[DFT-r2SCAN] Sc3NiGe2 (space group Pnma): shortest Ni–Ge bond length = 2.39 angstrom, shortest Sc–Ni bond length = 2.62 angstrom, shortest Sc–Ge bond length = 2.78 angstrom
[DFT-r2SCAN] LiTlPdO4 (space group Imma): shortest Li–O bond length = 1.89 angstrom, shortest Pd–O bond length = 2.01 angstrom, shortest Tl–O bond length = 2.25 angstrom
[r2SCAN+U+rVV10] KSrVCl6 (space group P-31c): electron effective mass m* = 12.00 m₀
[DFT-r2SCAN] BaCu2Si (space group Cmcm): mean imaginary dielectric constant ε₂ due to interband transitions at wavelengths of 800 to 2500 nm = 22